Calculated properties

According to rVV10, ordered Mo0.5W0.5Te2 (P-6m2, No. 187) has a wavenumber of the lowest-lying optical phonon at the Brillouin zone centre (negative if imaginary) of 21.96 1/cm. According to DFT (PBE), ordered Si0.125Ge0.875 (Pmm2, No. 25) (under +0.75% shear between [100] and [010]) has a wavenumber of the lowest-lying optical phonon at the Brillouin zone centre (negative if imaginary) of 72.26 1/cm. According to DFT (PBE), LaYS3 (P3m1) (+1% uniaxial strain along [11-20]) has a wavenumber of the lowest-lying optical phonon at the Brillouin zone centre (negative if imaginary) of 77.58 1/cm. At the SevenNet-l3i5 (machine-learned potential) level, fluorite-type cobalt disilicide (Fm-3m, No. 225) shows a wavenumber of the lowest-lying optical phonon at the Brillouin zone centre (negative if imaginary) of 286.2 1/cm. According to MACE-MPA-0 (machine-learned potential), SnGeS4 (Cmmm) has a wavenumber of the lowest-lying optical phonon at the Brillouin zone centre (negative if imaginary) of -68.68 1/cm. According to PET-MAD-S 1.6 (machine-learned potential), CsKAgSbCl6 (P4/nmm, No. 129) has a wavenumber of the lowest-lying optical phonon at the Brillouin zone centre (negative if imaginary) of -40.68 1/cm. At the PET-OMAD-S+D3(BJ) (machine-learned potential) level, HgZnSeTe (R3m, No. 160) (ε_biax = +2.4% in the (0001) plane, all other strains zero) shows a wavenumber of the lowest-lying optical phonon at the Brillouin zone centre (negative if imaginary) of 28.12 1/cm. At the MACE-MPA-0 (machine-learned potential) level, ordered Ir2Ge0.5Si0.5 (R-3m, No. 166) shows a wavenumber of the lowest-lying optical phonon at the Brillouin zone centre (negative if imaginary) of 86.36 1/cm. At the revPBE level, ordered Sn0.5Ge0.5Se (Cm, No. 8) shows a wavenumber of the lowest-lying optical phonon at the Brillouin zone centre (negative if imaginary) of 70.03 1/cm. According to DFT (PBEsol), SnPI (Cm, No. 8) has a wavenumber of the lowest-lying optical phonon at the Brillouin zone centre (negative if imaginary) of 23.44 1/cm. At the DFT (PBE) level, B2NP (P3m1, No. 156) shows a wavenumber of the lowest-lying optical phonon at the Brillouin zone centre (negative if imaginary) of 274.9 1/cm. At the DFT (PBE) level, ordered AlP0.75As0.25 (P-4m2, No. 115) (under biaxial strain of +2.25% in the (001) plane) shows a wavenumber of the lowest-lying optical phonon at the Brillouin zone centre (negative if imaginary) of 99.04 1/cm, a one-third of the trace of the high-frequency dielectric tensor of 8.592 and a static refractive index n(0) averaged over directions of 2.931.